crystal & symmetry & system & theory & remark & surface energy γ [J m-2] \\
\hline
(10-10)-oriented trigonal Ba$_2$MgF$_6$ surface & P-3m1 & 5.0 Å film & HSE12+SOC & doubtful: it includes the strain energy of another functional's geometry & 0.67 \\
(110)-oriented tetragonal NbMo$_2$ surface & I4/mmm & 9.0 Å film & HSE06 & doubtful: it includes the strain energy of another functional's geometry & 3.05 \\
(100)-oriented orthorhombic Pt$_2$PdB surface & Cmcm & 8.4 Å film & PET-MAD-S 1.6 (machine-learned potential) & doubtful: the cell, or its vacuum, may be too small for this result & 1.86 \\
(10-10)-oriented hexagonal YIrBi surface & P-62m & 19.7 Å film & MS0 & doubtful: it includes the strain energy of another functional's geometry & 1.16 \\
(110)-oriented tetragonal MgNb$_2$Ir$_3$ surface & P4/mmm & 8.2 Å film & rVV10 & doubtful: it includes the strain energy of another functional's geometry & 2.41 \\
(11-20)-oriented trigonal PdPtGe surface & P3m1 & 8.1 Å film & SevenNet-l3i5 (machine-learned potential) & - & 0.98 \\
(010)-oriented monoclinic Y$_4$Co$_4$Ga surface & C2/m & 4.0 Å film & HSE06 & doubtful: it includes the strain energy of another functional's geometry & 1.22 \\
(100)-oriented orthorhombic VWMoGe$_6$ surface & Fmm2 & 4.6 Å film & r2SCAN+rVV10 & doubtful: it includes the strain energy of another functional's geometry & 1.81 \\
(110)-oriented tetragonal FePd$_2$Cu surface & P4/mmm & 3.8 Å film & PBEsol & - & 1.97 \\
Sc5Co4Sn & P4/mmm & (110) surface, 8.7 Å film & HSE12s & doubtful: it includes the strain energy of another functional's geometry & 1.49 \\
(11-20)-oriented trigonal VWAl surface & P3m1 & 4.3 Å film & PBEsol & - & 2.67 \\
(11-20)-oriented trigonal Zr$_3$VIn$_2$C$_2$ surface & P3m1 & 4.9 Å film & LDA & doubtful: it includes the strain energy of another functional's geometry & 2.15 \\
La2AuAl6Ge4 & R-3m & (10-11) surface, 3.7 Å film & GAM & doubtful: it includes the strain energy of another functional's geometry & 0.66 \\
(100)-oriented monoclinic CrRu$_2$ surface & C2/m & 13.9 Å film & r²SCAN & - & 2.85 \\
(110)-oriented tetragonal HfZr$_2$Cu surface & P4/mmm & 11.1 Å film & optB88-vdW & doubtful: it includes the strain energy of another functional's geometry & 1.84 \\
(10-10)-oriented rhombohedral BaNiGe$_2$ surface & R-3m & 11.7 Å film & PBEsol & - & 0.97 \\
(110)-oriented tetragonal Ir$_8$Cu surface & I4/mmm & 22.9 Å film & r²SCAN & - & 3.06 \\
(100)-oriented tetragonal VW$_8$ surface & I4/mmm & 14.1 Å film & r2SCAN+rVV10 & - & 4.70 \\
(100)-oriented tetragonal SrPdSb surface & I4$_1$md & 4.5 Å film & PBEsol & - & 0.85 \\
(110)-oriented tetragonal VPt surface & P4/mmm & 13.2 Å film & WC & doubtful: it includes the strain energy of another functional's geometry & 2.98 \\
(100)-oriented orthorhombic NbW$_2$ surface & Cmmm & 9.6 Å film & r²SCAN & - & 3.79 \\
(11-20)-oriented hexagonal TiVC$_2$ surface & P6$_3$/mmc & 4.5 Å film & HSE06 & doubtful: it includes the strain energy of another functional's geometry & 3.38 \\
(0001)-oriented trigonal BiF$_3$ surface & P-3c1 & 3.6 Å film & HISS & doubtful: it includes the strain energy of another functional's geometry & 0.33 \\
(001)-oriented monoclinic Y$_2$Pt$_6$Al surface & C2/m & 12.0 Å film & optB88-vdW & doubtful: it includes the strain energy of another functional's geometry & 1.08 \\